Calculated properties

Sn<sub>6</sub>NO [R-3, No. 148] | PBEsol | enthalpy of formation: 0.0 eV per atom
Ba2PtIrSb2 [P-6m2] | OFR2 | enthalpy of formation: -0.8 eV per atom
MgAgCl3 [R-3] | HSE06 | enthalpy of formation: -1.4 eV per atom
LaY<sub>2</sub>Co<sub>2</sub>B<sub>2</sub>N<sub>3</sub> [I4/mmm, No. 139] | PBEsol | enthalpy of formation: -1.2 eV per atom
FeRh<sub>2</sub>Al [P4/mmm, No. 123] | SCAN+rVV10 (remark: doubtful: it includes the strain energy of another functional's geometry) | enthalpy of formation: -0.8 eV per atom
Ta<sub>2</sub>NbB<sub>6</sub> [R-3m, No. 166] | r2SCAN | enthalpy of formation: -0.7 eV per atom
EuCuBi [P6<sub>3</sub>/mmc, No. 194] | PBEsol | enthalpy of formation: -0.5 eV per atom
Al8Ge [I4/mmm] | LDA | enthalpy of formation: 0.0 eV per atom
Sc<sub>2</sub>S<sub>2</sub>Se [R3m, No. 160] | rev-vdW-DF2 | enthalpy of formation: -1.9 eV per atom
SrTl2P2 [P63/mmc] | LAK | enthalpy of formation: -0.4 eV per atom
USbTe [P4/nmm, No. 129] | MACE-MPA-0 (machine-learned potential) | enthalpy of formation: -0.6 eV per atom
PbZn<sub>7</sub>O<sub>8</sub> [P3m1, No. 156] | MACE-MPA-0 (machine-learned potential) | enthalpy of formation: -1.5 eV per atom